First-principles data

Compound & Symmetry & Method & Result \\
\hline
Ba$_{2}$NpCmO$_{6}$ & C2/m & r²SCAN+U & Ba 5p orbital occupancy per atom 5.9; normalized first moment of the occupied Ba 5p projected density of states about the VBM -12.28 eV; Np 6d orbital occupancy per atom 1.6; normalized first moment of the occupied Np 6d projected density of states about the VBM -4.02 eV; Np 5f orbital occupancy per atom 3.6; normalized first moment of the occupied Np 5f projected density of states about the VBM -1.77 eV \\
Sn3S4 & R-3m & r²SCAN+rVV10 & modulus of rigidity 17.9 GPa; modulus of elasticity in tension 46.9 GPa; Poisson ratio 0.31; crystal density 4.89 g cm⁻³; hydrostatic bulk modulus 40.1 GPa; universal elastic anisotropy (A$_{U}$) 1.2 \\
Ba$_{2}$CoNpO$_{6}$ & Fm$\bar{3}$m & r²SCAN+U & Co magnetic moment 2.56 μB; Np magnetic moment 1.20 μB; O magnetic moment -0.03 μB \\
Cu$_{2}$GeTe$_{2}$Se & Imm2 & r²SCAN+rVV10 & C11 99.9 GPa; C12 35.8 GPa; C13 58.3 GPa; C22 105 GPa; C23 44.8 GPa; C33 75.9 GPa \\
Nd$_{4}$B$_{4}$O$_{11}$F$_{2}$ & C2/c & DFT (r2SCAN) & C46 -10.6 GPa \\
KLiS$_{5}$ & P$\bar{1}$ & r²SCAN+rVV10 & shortest S–S bond length 1.98 Å; closest Li–S contact distance 2.48 Å; closest K–S contact distance 3.21 Å \\
Sc2RhPt3Si4 & P-4m2 & DFT (r2SCAN) & C$_{abs}$/V of a small sphere in water (400–700 nm) 15 μm²/μm³; C$_{abs}$/V of a small sphere in water (700–1350 nm) 6.7 μm²/μm³ \\
BaPd$_{6}$Ge$_{4}$ & P$\bar{6}$m2 & DFT (r2SCAN) & Ba 5p orbital occupancy per atom 5.9; occupied Ba 5p band center relative to the Fermi level -13.36 eV; Pd 4d orbital occupancy per atom 9.3; occupied Pd 4d band center relative to the Fermi level -3.50 eV; Ge 4s orbital occupancy per atom 1.5; occupied Ge 4s band center relative to the Fermi level -8.97 eV \\
Hf3Pd4 & R-3 & DFT (r2SCAN) & EFG V$_{zz}$ (Hf) -6.14 ×10²¹ V/m²; asymmetry parameter of the electric field gradient at Hf 0.17; modulus of the hafnium nuclear quadrupole coupling e²Qq/h 500 MHz; highest Hf NQR frequency 107 MHz \\
CuCrTiSe4 & Imma & DFT (r2SCAN) & Cu 3d orbital occupancy per atom 9.7; occupied Cu 3d band center relative to the Fermi level -2.33 eV; Cr 3d orbital occupancy per atom 4.7; occupied Cr 3d band center relative to the Fermi level -2.55 eV; Ti 3d orbital occupancy per atom 2.6; occupied Ti 3d band center relative to the Fermi level -3.08 eV \\
CrF$_{3}$ & C2/m & r²SCAN+U+rVV10 & μ$_{0M}$ 0.71 T \\
Mg$_{4}$Ni$_{2}$In$_{3}$ & C2/m & DFT (r2SCAN) & C$_{abs}$/V of a small sphere in water (400–700 nm) 12 μm²/μm³; C$_{abs}$/V of a small sphere in water (700–1350 nm) 4.9 μm²/μm³ \\
LuRhIn$_{5}$ & P4/mmm & DFT (r2SCAN) & average QTAIM atomic volume of Lu 16.5 Å³; average QTAIM atomic volume of Rh 21.2 Å³; average QTAIM atomic volume of In 23.7 Å³ \\
BiCu$_{2}$S$_{3}$ & Fdd2 & DFT (r2SCAN) & modulus of rigidity 12.3 GPa; modulus of elasticity in tension 34.3 GPa; Poisson ratio 0.40; crystal density 5.74 g cm⁻³; hydrostatic bulk modulus 50.3 GPa; universal elastic anisotropy (A$_{U}$) 2.1 \\
BiSnSe2I & P21/m & r²SCAN+rVV10 & calculated minimum direct band gap with spin-orbit coupling 1.16 eV \\
ZnIn$_{8}$ & I4/mmm & DFT (r2SCAN) & C11 54.2 GPa; C12 40.9 GPa; C13 38.6 GPa; C33 55.5 GPa; C44 6.7 GPa; C66 3.9 GPa \\
Nb$_{5}$VRu$_{2}$ & I4/mmm & DFT (r2SCAN) & B$_{0}$ 219 GPa \\
Ca$_{2}$LaMg$_{9}$ & R$\bar{3}$m & DFT (r2SCAN) & L* 84; CIELAB a* 6; b* (CIELAB color) 0.00; chroma (C*$_{ab}$) 6 \\
HfV$_{4}$Mo & F$\bar{4}$3m & DFT (r2SCAN) & B$_{0}$ 187 GPa \\
CsTl$_{4}$Cl$_{5}$ & Immm & r²SCAN+rVV10 & energy above the ground-state hull 46 meV atom⁻¹; E$_{coh}$ 3.07 eV/atom; crystal density 5.53 g cm⁻³; E$_{form}$ (SOC) -1.323 eV/atom \\
B1 Co4 Er1 & P6/mmm & DFT (r2SCAN) & L* 81; CIELAB a* 1; b* (CIELAB color) 5; chroma (C*$_{ab}$) 5 \\
Ba$_{2}$MgAg$_{4}$Zn$_{3}$ & P$\bar{4}$m2 & DFT (r2SCAN) & EFG V$_{zz}$ (Ba) -0.66 ×10²¹ V/m²; asymmetry parameter of the electric field gradient at Ba 0.51; modulus of the barium nuclear quadrupole coupling e²Qq/h 3.74 MHz; highest Ba NQR frequency 1.95 MHz; EFG V$_{zz}$ (Mg) 0.65 ×10²¹ V/m²; asymmetry parameter of the electric field gradient at Mg 0.00 \\
SrZn$_{2}$Br$_{6}$ & C2/c & r²SCAN+rVV10 & effective hole mass parallel to a 1.5 m_0; hole effective mass perpendicular to the ab plane 7.6 m_0; hole effective mass along the b axis 16 m_0 \\
NaSn$_{2}$SbBr$_{8}$ & P2/m & r²SCAN+rVV10 & formation energy from the elements -0.9 eV/atom \\
ScCu$_{2}$ & I4/mmm & DFT (r2SCAN) & modulus of rigidity 46.1 GPa; modulus of elasticity in tension 122 GPa; Poisson ratio 0.32; crystal density 6.42 g cm⁻³; hydrostatic bulk modulus 112 GPa; universal elastic anisotropy (A$_{U}$) 1.5 \\
ScZn$_{2}$Sn$_{2}$ & Cmcm & DFT (r2SCAN) & Sc 3d orbital occupancy per atom 2.1; occupied Sc 3d band center relative to the Fermi level -1.96 eV; Zn 3d orbital occupancy per atom 10; occupied Zn 3d band center relative to the Fermi level -7.99 eV; Sn 5s orbital occupancy per atom 1.5; occupied Sn 5s band center relative to the Fermi level -7.57 eV \\
Ca$_{2}$LaVN$_{4}$ & Pmn2$_{1}$ & DFT (r2SCAN) & N 2p orbital occupancy per atom 4.3; normalized first moment of the occupied N 2p projected density of states about the VBM -1.77 eV \\
Zn$_{2}$Ga$_{8}$Al & C2/m & DFT (r2SCAN) & ε$_{2}$^inter(0.5 eV) 141; ε$_{2}$^inter(0.75 eV) 84; ε$_{2}$^inter(1 eV) 70; ε$_{2}$^inter(1.25 eV) 58; ε$_{2}$^inter(1.5 eV) 49; ε$_{2}$^inter(2 eV) 36 \\
BaSrS2 & R3m & r²SCAN+rVV10 shifted to the HSE06 gap & direct absorption onset at α = 1 μm⁻¹ 3.75 eV; calculated absorption onset relative to the band gap 0.43 eV; direct absorption onset at α = 10 μm⁻¹ 4.01 eV; optical absorption coefficient for vertical transitions at a wavelength of 589 nm 0.00 per μm; photovoltaic efficiency limit of a 0.5 μm film from direct optical transitions 0.3 % \\
PH2F3 & Cmc21 & r²SCAN+rVV10 & m$_{e}$*[100] 1.1 m_0; effective mass of electrons along the crystallographic b axis 1.4 m_0; electron effective mass along [001] 5.0 m_0 \\
C$_{14}$H$_{16}$O$_{8}$S & P2$_{1}$ & r²SCAN+rVV10 & hole mass 18° off [101] 2.8 m_0; hole effective mass along the b axis 3.1 m_0; hole mass 27° off [10$\bar{1}$] 13 m_0 \\
Na$_{3}$CoO$_{3}$ & P$\bar{1}$ & r²SCAN+U & electron m* at 2° relative to [01$\bar{1}$] 2.3 m_0; m$_{e}$*[100] 3.2 m_0; electron m* at 6° relative to [011] 28 m_0 \\